Relaxed structures from a DFT study of Cl on C's site next to Mg on Si's site in SiC (P63mc); 4H polytype

They can include metastable forms, forms that only their symmetry keeps from distorting, and reference structures, such as a clean host or a free molecule. Many lattices were held, and may come from another functional. Learned potentials proposed many of the starting structures, and made any amorphous part.

A supercell with the defect (47 C, 1 Cl, 1 Mg and 47 Si atoms, net moment 1 μB), relaxed in r2SCAN:
96
Lattice="9.2337 5.3311 0 -9.2337 5.3311 0 0 5.3311 10.0772" pbc="T T T"
Si 1.552 2.671 0.005
Si -6.157 5.309 0.016
Si 0.003 5.358 0.003
Si 1.56 7.986 0.006
Si -1.547 2.996 0.113
Mg 5.866 5.159 0.099
Si 0.487 10.372 0.213
C -1.541 2.679 1.912
C 1.543 2.664 1.888
C -6.138 5.34 1.906
C -3.077 5.337 1.889
C 0.003 5.331 1.894
C 3.086 5.327 1.883
C -4.615 8.005 1.883
C -1.536 8 1.888
C 1.544 7.976 1.9
C 4.615 7.997 1.889
C -0.007 10.667 1.951
C 6.161 5.339 2.094
Si 0.013 1.781 2.528
Si -4.614 4.44 2.518
Si 1.553 4.446 2.511
Si -1.539 4.472 2.538
Si -6.14 7.111 2.523
Si -3.081 7.12 2.511
Si 0.003 7.111 2.516
Si 3.083 7.094 2.521
Si 6.14 7.094 2.549
Si -1.558 9.78 2.545
Si 1.564 9.759 2.52
Si 4.627 4.45 2.555
C -1.538 4.446 4.417
C 1.547 4.434 4.404
C -6.156 7.105 4.415
C -3.08 7.11 4.408
C 0.003 7.106 4.411
C 3.08 7.1 4.415
C 6.157 7.134 4.439
C -4.634 9.765 4.442
C -1.521 9.772 4.438
C 1.547 9.763 4.417
C 4.61 9.767 4.408
C 0.003 12.438 4.413
Si -3.101 5.324 5.009
Si 0.02 5.323 4.997
Si 3.077 5.328 5.045
Si -7.69 7.992 5.037
Si -4.623 8.001 5.039
Si -1.537 8.012 5.002
Si 1.546 7.996 5.034
Si 4.612 7.995 5.043
Si 7.698 7.995 5.04
Si -3.08 10.669 5.026
Si 0.01 10.657 5.04
Si 3.073 10.658 5.033
C 0.01 5.32 6.901
C -4.616 8.005 6.912
C -1.543 8.008 6.908
C 1.534 7.996 6.926
C 4.599 7.991 6.913
C 6.128 10.646 6.912
C -6.169 10.661 6.927
C -3.082 10.667 6.924
C -0.001 10.662 6.926
C 3.067 10.656 6.907
C -1.526 13.321 6.91
C 1.542 13.326 6.924
Si -1.554 6.213 7.22
Si -3.096 8.897 7.541
Si 0.007 8.894 7.545
Si -0.003 14.198 7.547
Si 1.543 6.228 7.554
Si 6.152 8.835 7.561
Si -6.156 8.886 7.56
Si 3.078 8.889 7.555
Si -1.541 11.55 7.56
Si 1.537 11.548 7.56
Si -4.629 11.551 7.559
Si 4.573 11.573 7.564
Cl -1.476 6.246 9.431
C 1.565 6.249 9.437
C 6.155 8.668 9.366
C -6.162 8.903 9.444
C -3.102 8.907 9.446
C 3.076 8.887 9.447
C 4.433 11.659 9.37
C -0.007 14.165 9.431
C 0.015 8.904 9.451
C -4.647 11.521 9.452
C -1.531 11.521 9.457
C 1.508 11.544 9.451
Si -3.097 10.697 10.073
Si 3.054 10.683 10.055
Si -4.616 13.291 10.052
Si -1.562 13.304 10.064
Si 4.58 13.319 10.067

A supercell with the defect (47 C, 1 Cl, 1 Mg and 47 Si atoms, net moment 1 μB), relaxed in HSE06:
96
Lattice="9.2337 5.3311 0 -9.2337 5.3311 0 0 5.3311 10.0772" pbc="T T T"
Si 1.552 2.67 0.005
Si -6.155 5.311 0.015
Si 0.004 5.358 0.003
Si 1.561 7.983 0.005
Si -1.547 2.998 0.113
Mg 5.866 5.16 0.1
Si 0.486 10.372 0.213
C -1.542 2.679 1.913
C 1.543 2.664 1.889
C -6.14 5.34 1.905
C -3.077 5.336 1.89
C 0.003 5.331 1.894
C 3.086 5.327 1.883
C -4.616 8.005 1.883
C -1.536 8 1.889
C 1.544 7.977 1.9
C 4.615 7.997 1.889
C -0.006 10.666 1.952
C 6.161 5.339 2.097
Si 0.013 1.781 2.528
Si -4.615 4.44 2.517
Si 1.553 4.445 2.511
Si -1.539 4.473 2.539
Si -6.141 7.111 2.522
Si -3.082 7.12 2.511
Si 0.003 7.111 2.516
Si 3.083 7.094 2.521
Si -1.557 9.78 2.547
Si 1.565 9.758 2.523
Si 4.626 4.45 2.556
Si 6.14 7.096 2.55
C -1.538 4.447 4.418
C 1.547 4.433 4.404
C -6.156 7.105 4.415
C -3.08 7.11 4.408
C 0.003 7.106 4.412
C 3.08 7.099 4.414
C 6.157 7.134 4.439
C -4.635 9.765 4.442
C -1.52 9.772 4.439
C 1.547 9.762 4.419
C 4.609 9.767 4.407
C 0.004 12.438 4.413
Si -3.101 5.324 5.008
Si 0.02 5.322 4.997
Si 3.077 5.328 5.045
Si -7.69 7.991 5.037
Si -4.623 8 5.038
Si -1.537 8.012 5.002
Si 1.546 7.995 5.035
Si 4.611 7.995 5.042
Si 7.699 7.995 5.04
Si -3.08 10.669 5.024
Si 0.011 10.658 5.04
Si 3.073 10.658 5.032
C 0.011 5.32 6.901
C -4.616 8.004 6.912
C -1.543 8.009 6.907
C 1.534 7.995 6.927
C 4.599 7.991 6.913
C 6.126 10.645 6.912
C -6.169 10.661 6.927
C -3.081 10.667 6.923
C -0.001 10.662 6.927
C 3.067 10.656 6.907
C -1.526 13.321 6.91
C 1.542 13.326 6.924
Si -1.554 6.213 7.217
Si -3.096 8.897 7.541
Si 0.007 8.895 7.545
Si -0.003 14.198 7.548
Si 1.544 6.228 7.555
Si 6.152 8.834 7.558
Si -6.155 8.886 7.56
Si 3.078 8.889 7.555
Si -1.541 11.55 7.56
Si 1.538 11.548 7.56
Si -4.628 11.551 7.558
Si 4.573 11.573 7.563
C 1.566 6.248 9.438
Cl -1.472 6.252 9.427
C 6.156 8.667 9.365
C -6.164 8.904 9.444
C -3.103 8.909 9.446
C 3.076 8.887 9.448
C 4.431 11.66 9.37
C -0.006 14.164 9.431
C 0.015 8.905 9.451
C -4.646 11.521 9.451
C -1.531 11.52 9.457
C 1.507 11.543 9.451
Si -3.097 10.698 10.073
Si 3.052 10.683 10.055
Si -4.616 13.29 10.052
Si -1.561 13.302 10.064
Si 4.579 13.321 10.067

A supercell with the defect (47 C, 1 Cl, 1 Mg and 47 Si atoms, net moment 1 μB), relaxed in PBEsol:
96
Lattice="9.2337 5.3311 0 -9.2337 5.3311 0 0 5.3311 10.0772" pbc="T T T"
Si 1.552 2.671 0.008
Si -6.137 5.317 0.009
Si -0.007 5.342 0.013
Si -3.088 5.358 0.003
Si 1.564 7.965 0
Mg 5.861 5.159 0.1
Si 0.322 10.463 0.136
Si -1.544 3.156 0.18
C -1.538 2.661 1.944
C 1.543 2.662 1.891
C -6.152 5.331 1.895
C -3.087 5.339 1.897
C 0.014 5.333 1.902
C 3.088 5.326 1.882
C -4.617 8.001 1.882
C -1.534 7.994 1.89
C 1.546 7.988 1.891
C 4.62 7.993 1.889
C 0.011 10.652 1.925
C 6.165 5.333 2.097
Si 0.015 1.775 2.53
Si -4.615 4.438 2.515
Si 1.556 4.446 2.513
Si -1.538 4.469 2.525
Si -6.143 7.107 2.52
Si -3.084 7.115 2.513
Si 0.007 7.108 2.517
Si 3.086 7.093 2.517
Si -1.552 9.771 2.543
Si 1.567 9.755 2.54
Si 4.625 4.445 2.553
Si 6.147 7.091 2.554
C 1.551 4.428 4.406
C -1.536 4.45 4.418
C -6.153 7.1 4.412
C -3.078 7.111 4.41
C 0.006 7.106 4.413
C 3.079 7.097 4.41
C 6.157 7.133 4.443
C -4.633 9.764 4.44
C -1.516 9.772 4.435
C 1.545 9.762 4.42
C 4.608 9.766 4.405
C 0.008 12.432 4.414
Si -3.097 5.324 5.005
Si 0.021 5.32 4.995
Si 3.078 5.325 5.045
Si -7.687 7.987 5.038
Si -4.621 7.999 5.037
Si -1.535 8.01 5.005
Si 1.548 7.989 5.036
Si 4.611 7.994 5.041
Si 7.702 7.999 5.035
Si -3.078 10.669 5.021
Si 0.01 10.658 5.046
Si 3.077 10.658 5.033
C 0.019 5.315 6.902
C -4.617 8.002 6.91
C -1.542 8.007 6.911
C 1.538 7.991 6.926
C 4.6 7.989 6.912
C 6.123 10.641 6.911
C -6.164 10.658 6.929
C -3.078 10.665 6.92
C 0 10.658 6.928
C 3.067 10.651 6.907
C -1.521 13.322 6.91
C 1.546 13.321 6.927
Si -1.551 6.205 7.213
Si -3.097 8.893 7.543
Si 0.009 8.888 7.549
Si 0.004 14.194 7.545
Si 1.548 6.223 7.552
Si 6.155 8.835 7.555
Si -6.154 8.883 7.563
Si 3.08 8.886 7.556
Si 1.538 11.543 7.562
Si -4.622 11.551 7.556
Si -1.539 11.55 7.56
Si 4.574 11.571 7.56
Cl -1.48 6.259 9.436
C 6.16 8.666 9.363
C -3.123 8.908 9.435
C 0.038 8.897 9.44
C 3.076 8.884 9.448
C -4.644 11.528 9.448
C 4.427 11.661 9.368
C 0.006 14.174 9.443
C 1.56 6.23 9.45
C -6.174 8.908 9.455
C -1.529 11.525 9.451
C 1.501 11.542 9.453
Si 3.049 10.677 10.058
Si -4.614 13.294 10.054
Si -1.56 13.297 10.068
Si 4.582 13.322 10.069

A supercell with the defect (47 C, 1 Cl, 1 Mg and 47 Si atoms, net moment 1 μB), relaxed in RPBE:
96
Lattice="9.2337 5.3311 0 -9.2337 5.3311 0 0 5.3311 10.0772" pbc="T T T"
Si 1.554 2.672 0.006
Si -6.152 5.313 0.014
Si 0 5.351 0.007
Si 1.561 7.977 0.004
Si -1.546 3.033 0.128
Mg 5.862 5.158 0.102
Si 0.448 10.393 0.196
C -1.541 2.674 1.922
C 1.543 2.664 1.889
C -6.144 5.339 1.902
C -3.08 5.337 1.891
C 0.005 5.331 1.896
C 3.086 5.327 1.882
C -4.616 8.005 1.882
C -1.535 7.998 1.889
C 1.543 7.981 1.897
C 4.616 7.997 1.889
C -0.004 10.664 1.949
C 6.163 5.339 2.097
Si 0.013 1.78 2.53
Si -4.615 4.441 2.516
Si 1.554 4.446 2.512
Si -1.54 4.472 2.535
Si -6.141 7.11 2.522
Si -3.083 7.119 2.511
Si 0.004 7.11 2.517
Si 3.083 7.094 2.519
Si -1.555 9.777 2.546
Si 1.564 9.758 2.527
Si 4.625 4.449 2.555
Si 6.141 7.096 2.551
C -1.538 4.447 4.418
C 1.549 4.432 4.404
C -6.155 7.104 4.413
C -3.08 7.11 4.408
C 0.004 7.106 4.412
C 3.08 7.099 4.412
C 6.157 7.135 4.44
C -4.634 9.765 4.441
C -1.519 9.772 4.438
C 1.547 9.763 4.418
C 4.609 9.767 4.406
C 0.005 12.437 4.413
Si -3.1 5.324 5.008
Si 0.02 5.322 4.997
Si 3.077 5.328 5.045
Si -7.689 7.99 5.038
Si -4.622 8 5.037
Si -1.536 8.011 5.004
Si 1.547 7.994 5.034
Si 4.611 7.996 5.041
Si 7.7 7.996 5.038
Si -3.079 10.67 5.021
Si 0.011 10.658 5.041
Si 3.074 10.658 5.032
C 0.015 5.317 6.902
C -4.616 8.004 6.911
C -1.543 8.011 6.911
C 1.535 7.995 6.926
C 4.599 7.991 6.912
C 6.123 10.642 6.913
C -6.167 10.661 6.928
C -3.081 10.668 6.921
C 0 10.662 6.927
C 3.067 10.654 6.907
C -1.524 13.321 6.909
C 1.544 13.324 6.925
Si -1.554 6.211 7.213
Si -3.097 8.897 7.541
Si 0.008 8.893 7.546
Si 0 14.196 7.546
Si 1.545 6.227 7.553
Si 6.153 8.835 7.557
Si -6.154 8.885 7.561
Si 3.079 8.889 7.555
Si 1.538 11.546 7.561
Si -4.626 11.552 7.558
Si -1.541 11.551 7.56
Si 4.574 11.573 7.562
Cl -1.469 6.247 9.435
C 1.564 6.247 9.44
C 6.158 8.667 9.364
C -6.168 8.905 9.447
C -3.111 8.908 9.442
C 0.023 8.901 9.447
C 3.078 8.887 9.447
C 4.43 11.662 9.369
C -0.004 14.163 9.433
C -4.647 11.523 9.45
C -1.531 11.52 9.456
C 1.505 11.541 9.451
Si -3.096 10.695 10.075
Si 3.052 10.68 10.056
Si -4.616 13.292 10.053
Si -1.56 13.3 10.066
Si 4.579 13.322 10.069
